G₀W₀@r²SCAN + r²SCAN relaxation energies gives an arsenic-for-hafnium substitution in monoclinic ordered Hf<sub>0.5</sub>Zr<sub>0.5</sub>O<sub>2</sub> (space group P2<sub>1</sub>) (chemically ordered alloy) (remark: the host's gap may be too narrow; not converged with the cell's size; not checked against measurements) an E(-1/+1) - E<sub>VBM</sub> of 2.56 eV.

rev-vdW-DF2 gives CCHCHC(C)CHC* → CCHCHCCHC* + C* on Ru(0001) (remark: this method missed its lab check) a forward barrier E<sub>a</sub>,fwd, referenced to the adsorbed reactant of 0.99 eV.

r²SCAN+rVV10 on rescaled rev-vdW-DF2 geometries gives an interstitial F atom beneath the tetragonal MoSi<sub>2</sub>(112) surface with Si termination (F coverage 4.8 atoms/nm² (4 per cell), most weakly bound atom at its most stable site 2.15–4.3 Å below the surface, the rest staying adsorbed) (remark: the same calculation in rev-vdW-DF2 missed its lab check on pure metals; metastable, as a structure with a displaced host atom lies lower) an energy difference ΔE with respect to F at the surface adsorption site of 5.79 eV.

DFT-r2SCAN predicts that an O atom (of a hydroxyl; neighbours Zn at 1.96 Å (which has 4 O), In at 2.11 Å (6 O); H at 0.985 Å; 0.98 Å from the defect) at an O vacancy holding two H (charge +2; as one H on metal and a hydroxyl; the missing O was bonded to 2 Ga and 1 Zn; nearest metals Ga at 1.7 Å, Zn at 1.9 Å, Ga at 2.5 Å, Ga at 3.1 Å and In at 3.5 Å) in amorphous In-Ga-Zn oxide (In:Ga:Zn = 1:3:2) (remark: not checked against measurements; a learned potential made the glass; without the cell's charged background, about 0.2 eV higher per unit of positive charge; with the core hole its sign may differ) has an initial-state contribution to the O 1s binding energy shift from the average over O atoms in the defect-free film of 0.41 eV and a change in the atom's initial-state O 1s binding energy on introducing the defect of 1.36 eV.

PBEsol on r²SCAN+rVV10 geometries gives a wurtzite AlN(0001) capacitor with short-circuited W(110) electrodes (MFM stack with abrupt interfaces, single-domain FE of 6 cation layers, BCC tungsten strained to the FE lattice) (remark: the same calculation in HSE06 missed its lab check; the film is so thin that its interfaces distort its middle) an electron barrier Φ<sub>e</sub> at the interface with negative bound polarization charge of 1.65 eV, an electron barrier height for polarization directed toward the interface of 2.49 eV, a Φ<sub>p</sub> (P pointing away from the interface) of 2.60 eV and a φ<sub>Bp</sub> at the interface where P points from the film into the electrode of 1.76 eV.

scalar-relativistic Hartree-Fock gives a free pair of neutral hydrogen and xenon atoms (lowest-energy state found, zero impact parameter, as a function of c.m. collision energy) (remark: not checked against measurements) a minimum approach distance at an energy of 1000 eV of 0.2116 angstrom and a minimum approach distance at an energy of 3000 eV of 0.1126 angstrom.

DFT-r2SCAN predicts that interstitial aluminum in tetragonal Al<sub>3</sub>Nb (space group I4/mmm) (tetragonal D0_22-ordered, space group I4/mmm (No. 139)) (remark: not checked against measurements) has an effective formation energy at 300 °C and exact stoichiometry of 3.76 eV.

r²SCAN molecular dynamics predicts that one impact of a neutral 8 eV He atom on pristine tungsten (100) surface (θ = 0° from the surface normal, impact parameter b = 0.70 Å (W, top layer) and 1.57 Å (W, depth 1.5 Å), T<sub>slab</sub> = 0 K, depth = 0 at the topmost host atom, negative above) (remark: one trajectory, not a mean) has a nearest-neighbor distance of the projectile at t = 0.7 fs of 3.49 angstrom, a nearest-neighbor distance of the projectile at t = 4 fs of 2.86 angstrom, a nearest-neighbor distance of the projectile at t = 7.3 fs of 2.24 angstrom, a nearest-neighbor distance of the projectile at t = 10.7 fs of 1.63 angstrom, a nearest-neighbor distance of the projectile at t = 13.8 fs of 1.29 angstrom and a nearest-neighbor distance of the projectile at t = 15.9 fs of 1.40 angstrom.